Within revPBE, zinc-blende SiGe (remark: doubtful: it includes the strain energy of another functional's geometry) is found to have a relative energy vs. the I-4m2 polymorph of -339.1 meV/atom.
HfZrTi2O8 (Pm) (+1% biaxial strain in the (001) plane) was studied in revPBE, where its calculated direct band gap equals 2.122 eV.
A nanosheet of Ag2Ga2SeSTe2 (fixed In2Ga2SeSTe2 cell) was studied in DFT (PBE) (remark: doubtful: the gap is so narrow that the bands may be crossed or inverted), where its calculated direct band gap equals 0.086 eV.
quartz (silicon dioxide) (P3_221) was studied in rSCAN, where its relative energy vs. the Ima2 polymorph equals -13.74 meV/atom.
WMoN2 (P6_3/mmc) was studied in DFT (PBEsol) (remark: doubtful: it includes the strain energy of another functional's geometry), where its heat of formation equals -0.5 eV per atom.
Within DFT (PBEsol), CdZnSnO4 (Pmma) (+3% uniaxial strain along [001], other dimensions held) is found to have a calculated electronic band gap of 0.3 eV.
Within DFT (PBEsol), HgCd3S2Te2 (P3m1) is found to have a cell volume per atom of 30 Å³ per atom.
Within SevenNet-0 (machine-learned potential), L12 TiAl3 (Pm-3m) is found to have a compression modulus of 96 GPa. Experiment gives TiAl3 (tI8, I4/mmm) a bulk modulus of 105.6 GPa (polycrystal, average of single-crystal constants).
Au3Ag2Sn (C2/m) (under biaxial strain of +1.2% in the (001) plane) was studied in DFT (PBEsol), where its largest Au–ligand distance in the first coordination shell equals 3.090 Å and its out-of-plane strain ε⊥ for the (001) orientation equals -1.048 %.
ZnLa2P2Te (P-6m2) was studied in PET-MAD-S 1.6 (machine-learned potential), where its cell volume per atom equals 34 Å³ per atom.
Sc2O2Te (I4/mmm) (uniaxially strained by -2% along [001]) was studied in DFT (PBE), where its lattice parameter along the a axis equals 3.739 Å, its lattice parameter c equals 11.60 Å, its mass density equals 5.112 g/cm^3, its ⟨dNN⟩ equals 2.337 Å, its shortest Sc nearest-neighbour distance equals 2.102 Å and its largest Sc–ligand distance in the first coordination shell equals 2.102 Å.
Within MACE-MPA-0 (machine-learned potential), K2PdC2 (P-3m1) is found to have a cell volume per atom of 24 Å³ per atom.
Sn4S3Te (R-3m) was studied in PET-OMAD-S (machine-learned potential), where its compression modulus equals 53 GPa.
Within WC, rhombohedral Sb (R-3m) (+0.75% biaxial strain in the (0001) plane) is found to have a strain energy of 1.009 meV/atom and an average in-plane stress (tensile positive) of 0.719 GPa.
Within PBE+D3(BJ), WMoS3Se (P3m1) (under biaxial strain of -1.5% in the (0001) plane) is found to have a strain energy of 7.096 meV/atom and an average in-plane stress (tensile positive) of -4.354 GPa.
Within DFT-LDA, L12 Cu3Au (Pm-3m) (remark: without LO-TO splitting) is found to have a highest-frequency Γ mode without LO–TO splitting of 247 cm-1.